When an O vacancy near the interface of amorphous La2O3 on amorphous SiO2 (2.4 Å into the amorphous La2O3 from interface 1, at a site bonded to 3 La) is calculated with hybrid DFT (HSE06) (remark: one site in one model; this method missed its lab check), the isotropic 139La hyperfine parameter at the most spin-polarized atom in charge state +1 is 237.9 MHz.